DFT results

1. aluminum nitride, Zn–Ge defect pair (Zn$_{Al}$–Ge$_{Al}$), charge +1, spin 1/2, about C1 symmetry, nucleus: Al with 4 N at 1.87 to 1.90 Å, 1.9 Å from the atom with the most spin, the lower in isotropic coupling's size of 2 such: DFT-HSE06 (remark: the isotropic part lacks core polarization) a$_{iso}$(²⁷Al) -23.5 MHz, axial part b of the aluminum-27 hyperfine interaction (A∥ = A$_{iso}$ + 2b) 0.94 MHz